- Sr<sub>2</sub>Ag<sub>3</sub>Al (space group Cm): DFT (r2SCAN) V/N 25 Å^3/atom
- Mg<sub>2</sub>Ni<sub>7</sub> (space group C2/m): DFT (r2SCAN) V/N 12 Å^3/atom